cubic perovskite potassium niobium oxide (+1% [001] uniaxial strain) was studied in PBEsol (remark: doubtful: two programs disagree under PBEsol), where its k at 193 nm equals 0.578.